Computed values

- tetragonal Nb5Ni2 [I4/mmm]: MACE-MPA-0 (machine-learned potential) elastic tensor component C44 40.40 GPa, Poisson's ratio (Voigt–Reuss–Hill average) 0.366, polycrystalline longitudinal sound velocity 5.399 km s⁻¹, transverse sound velocity vt of the polycrystalline aggregate 2.479 km s⁻¹, Debye characteristic temperature from elastic data 329.1 K
- SrCdS2O8 [R-3], on the lattice of SrMgS2O8: SevenNet-l3i5 (machine-learned potential) elastic tensor component C44 36.13 GPa, Poisson's ratio (Voigt–Reuss–Hill average) 0.331, polycrystalline longitudinal sound velocity 5.160 km s⁻¹, transverse sound velocity vt of the polycrystalline aggregate 2.593 km s⁻¹, Debye characteristic temperature from elastic data 375.2 K
- Ga4Al3PAs6 [R3m]: SevenNet-0 (machine-learned potential) elastic tensor component C44 27.38 GPa, Poisson's ratio (Voigt–Reuss–Hill average) 0.299, hardness (Vickers, empirical estimate) 4.593 GPa, polycrystalline longitudinal sound velocity 4.972 km s⁻¹, transverse sound velocity vt of the polycrystalline aggregate 2.661 km s⁻¹, Debye characteristic temperature from elastic data 310.2 K
- Mn2NiZnC [P4/mmm]: PET-OMat-S (machine-learned potential) elastic tensor component C44 60.72 GPa, Poisson's ratio (Voigt–Reuss–Hill average) 0.288, polycrystalline longitudinal sound velocity 5.972 km s⁻¹, transverse sound velocity vt of the polycrystalline aggregate 3.259 km s⁻¹, Debye characteristic temperature from elastic data 485.8 K
- trigonal In2Al4As5Bi [P3m1]: DFT (PBEsol) elastic tensor component C44 24.13 GPa, Poisson's ratio (Voigt–Reuss–Hill average) 0.292, polycrystalline longitudinal sound velocity 4.482 km s⁻¹, transverse sound velocity vt of the polycrystalline aggregate 2.431 km s⁻¹, Debye characteristic temperature from elastic data 272.6 K
- tetragonal TaFeRh6 [P4/mmm]: SevenNet-l3i5 (machine-learned potential) elastic tensor component C44 100.6 GPa, Poisson's ratio (Voigt–Reuss–Hill average) 0.345, polycrystalline longitudinal sound velocity 5.233 km s⁻¹, transverse sound velocity vt of the polycrystalline aggregate 2.547 km s⁻¹, Debye characteristic temperature from elastic data 350.1 K
- trigonal SrRu2Se6 [P-31m]: PET-OMAD-S (machine-learned potential) elastic tensor component C44 42.44 GPa, Poisson's ratio (Voigt–Reuss–Hill average) 0.325, polycrystalline longitudinal sound velocity 4.343 km s⁻¹, transverse sound velocity vt of the polycrystalline aggregate 2.212 km s⁻¹, Debye characteristic temperature from elastic data 262.6 K
- tetragonal Ag8Co [I4/mmm]: SevenNet-l3i5 (machine-learned potential) (remark: not the ground state) elastic tensor component C44 44.44 GPa, Poisson's ratio (Voigt–Reuss–Hill average) 0.376, polycrystalline longitudinal sound velocity 3.900 km s⁻¹, transverse sound velocity vt of the polycrystalline aggregate 1.736 km s⁻¹, Debye characteristic temperature from elastic data 225.3 K
- hexagonal NaCuSe [P63/mmc]: PET-OMAD-S (machine-learned potential) elastic tensor component C44 13.21 GPa, Poisson's ratio (Voigt–Reuss–Hill average) 0.277, polycrystalline longitudinal sound velocity 3.910 km s⁻¹, transverse sound velocity vt of the polycrystalline aggregate 2.171 km s⁻¹, Debye characteristic temperature from elastic data 266.3 K
- tetragonal Mo2Co5NiAl4 [I4/mmm]: EAM (force field) (remark: doubtful: it relaxed to a cell whose proportions differ from the given one's by over 8%) elastic tensor component C44 71.48 GPa, Poisson's ratio (Voigt–Reuss–Hill average) 0.360, polycrystalline longitudinal sound velocity 4.879 km s⁻¹, transverse sound velocity vt of the polycrystalline aggregate 2.281 km s⁻¹, Debye characteristic temperature from elastic data 318.6 K
- Co3Cu [P-6m2]: PET-OMat-S (machine-learned potential) elastic tensor component C44 60.56 GPa, Poisson's ratio (Voigt–Reuss–Hill average) 0.306, polycrystalline longitudinal sound velocity 5.510 km s⁻¹, transverse sound velocity vt of the polycrystalline aggregate 2.911 km s⁻¹, Debye characteristic temperature from elastic data 434.7 K
- tetragonal BeZn3Se4 [I-42m]: PET-MAD-S 1.6 (machine-learned potential) elastic tensor component C44 46.68 GPa, Poisson's ratio (Voigt–Reuss–Hill average) 0.268, polycrystalline longitudinal sound velocity 4.652 km s⁻¹, transverse sound velocity vt of the polycrystalline aggregate 2.617 km s⁻¹, Debye characteristic temperature from elastic data 313.3 K